Th3P4-type La3Se4 by r²SCAN+rVV10 → absorption of a small sphere in water (400 to 700 nm) 4.5 μm²/μm³, absorption of a small sphere in water (700 to 1350 nm) 9.2 μm²/μm³
ZrN2I4 in P-1 by r²SCAN+rVV10 shifted to the HSE06 gap → calculated onset above band gap 0.04 eV, onset of direct absorption at 10 per μm 2.76 eV, direct absorption at 589 nm 1.2 per μm, efficiency of an ideal solar cell 0.5 μm thick by direct absorption 24.5 %
Cu2Ge in Pnma, orthorhombic by DFT-r2SCAN → states at the Fermi level 0.29 per eV per atom
Cu5Sr2Si3 in Ibam, orthorhombic by DFT-r2SCAN → electrons per atom (filled shells, Cu 3d) 9.7, band centre from the Fermi level (filled shells, Cu 3d) -3.28 eV, electrons per atom (filled shells, Si 3p) 3.6, band centre from the Fermi level (filled shells, Si 3p) -2.77 eV
CuSmPbSe3 in Cmcm, orthorhombic by r²SCAN+rVV10 shifted to the HSE06 gap → refractive index at long wavelengths 3.06, electronic permittivity 9.38, refractive index at 589 nm 3.53, birefringence at long wavelengths 0.189, birefringence at 589 nm 0.351, onset of direct absorption at 1 per μm 2.20 eV
NiCuO2 in P63/mmc, hexagonal by r²SCAN+U → states at the Fermi level per eV per atom of its element (Cu 3d) 0.27, states at the Fermi level per eV per atom of its element (Ni 3d) 0.35, states at the Fermi level per eV per atom of its element (O 2p) 0.41
Ni20Hf3B6 in Fm-3m, cubic by DFT-r2SCAN → states at the Fermi level 0.65 per eV per atom
GaCrMo2 in Ama2, orthorhombic by DFT-r2SCAN → states at the Fermi level per eV per atom of its element (Mo 4d) 0.59, states at the Fermi level per eV per atom of its element (Cr 3d) 0.81, states at the Fermi level per eV per atom of its element (Ga 4s) 0.013, states at the Fermi level per eV per atom of its element (Ga 4p) 0.15